1. clean Ru(0001), bis(cyclopentadienyl)dimethylhafnium adsorbed on a full inhibitor layer of aniline (bound by aniline → C6H6N* + ½ H2; 1.9 per nm²), 1.57 nm² surface unit cell, gas-phase pressure of 10 Pa: transition-state theory on optB88-vdW//r2SCAN+rVV10 (remark: not checked against measurements; with estimated vibrations) log10 θ_eq of the intact molecule at 250 °C, neglecting reactions -5.8